Calculated properties

Ag1 Ir1 Nb1 Pt1 (#47) was studied in DFT-PBEsol, where its density equals 15.74 g cm⁻³, its mean NN distance equals 2.738 Å, its cell length a equals 3.802 Å, its b-axis lattice constant equals 3.940 Å, its lattice parameter c equals 4.141 Å and its average distance from the Ag site to its 12 nearest neighbors equals 2.802 Å.
Within PET-MAD-S 1.6 (machine-learned potential), As1 Bi2 Sc4 Te1 (#65) is found to have a shear sound speed (polycrystalline) of 2.423 km s⁻¹ and a Debye characteristic temperature from elastic data of 273.1 K.
Within DFT-PBEsol, chalcopyrite MgSiAs2 (I-42d) (+1.8% shear strain between [001] and [100]) is found to have a wavenumber of the lowest-lying optical phonon at the Brillouin zone centre (negative if imaginary) of 71.30 1/cm.
iridium monoboride (IrB) (#129) was studied in DFT-PBEsol, where its electronic DOS in a window of about ±0.2 eV centered on the Fermi energy equals 0.318 states/eV per atom, its avg. Fermi velocity v_F equals 5.408 10⁵ m/s, its polarization-averaged intraband plasma energy equals 5.140 eV, its Drude plasma frequency for light polarized in the basal plane equals 5.760 eV, its Drude plasma frequency for light polarized along c equals 3.592 eV and its directionally averaged resistivity–mean free path product equals 11.39 10⁻¹⁶ Ω m².